compound & system & method & Voronoi spin population of the atom [electrons] & local s-channel spin population (PAW-sphere projection) [electrons] & spin-up minus spin-down p occupation in the atom's PAW sphere [electrons] \\
\hline
diamond cubic silicon & point defect Ta_Si, charge -1, spin 1, about Td symmetry, nucleus: Si with 4 Si at 2.34 to 2.36 Å, 3.89 Å from the atom with the most spin, mean of 12 alike & hybrid DFT (HSE06) & 0.017 & 0.006 & 0.004 \\